Simulation summary

We ran r2SCAN on r2SCAN+rVV10 geometries on a surface N atom (bonded to 2 Si, and to As of the adsorbate; 0.3 Å below the adsorbate-free surface's top heavy atom) beside reacted AsH3 (split into AsH (on N and Si), H (on Si) and H (on N)) on bare β-Si3N4(0001) (coverage 0.67 per nm²) (remark: the surface is metastable, as it has a lower form; other products may be lower) and found that its Bader charge of N (ground state) is -2.01 e and its Bader charge of N (with the core hole, counting its charge) is -1.57 e. We ran r2SCAN on r2SCAN+rVV10 geometries on a surface N atom (bonded to 3 Al, and to Al of the adsorbate; 1.8 Å below the adsorbate-free surface's top heavy atom) beside the adsorbed product of the step N-AlMe(OiPr)* + N2H4 → N-Al(OiPr)(NHNH2)* + CH4 (earlier: AlMe2(OiPr) monomer binds at N-H and loses Me as CH4) on AlN(10-10), with one NH2 on each top Al and one H on each top N (coverage 1.08 per nm²) (remark: the product may have lower forms) and found that its Bader charge of N (ground state) is -2.39 e and its Bader charge of N (with the core hole, counting its charge) is -1.76 e. We ran r2SCAN on r2SCAN+rVV10 geometries on an N atom (in C6H16HfN2; bonded to 2 C and Hf; one of 2 alike) of the adsorbed product of the step O-H* + O-Hf(NEtMe)3* → (O)2Hf(NEtMe)2* + HNEtMe (earlier: Hf(NEtMe)4 binds at O-H and loses NEtMe as HNEtMe) on OH-terminated amorphous HfO2 (6.7 OH nm⁻²) (adsorbate coverage of 0.84 per nm²) (remark: one small patch, and a learned potential made the glass; the product may have lower forms) and found that its Bader charge of N (ground state) is -1.29 e, its Bader charge of N (with the core hole, counting its charge) is -1.21 e, its adsorbate's gain of Bader electrons with the core hole (which overstates the charge transfer) is 0.18 and its range of the initial-state N 1s shifts over the like atoms (highest less lowest) is 0.14 eV. When an N atom (bonded to 2 C and P; one of 3 alike) of intact adsorbed P(NMe2)3 on clean Cu(111) (adsorbate coverage of 1.14 per nm²) is calculated with r2SCAN on r2SCAN+rVV10 geometries (remark: the hole is probably overscreened in this small cell), the Bader charge of N (with the core hole, counting its charge) is -1.31 e and the adsorbate's gain of Bader electrons with the core hole (which overstates the charge transfer) is 0.55.